{"compound": "Y2TlInO2Se2", "space_group": "Pmm2", "system": "1 + 1 superlattice", "method": "PBEsol", "remark": "doubtful: it includes the strain energy of another functional's geometry", "enthalpy of formation [eV per atom]": -1.56}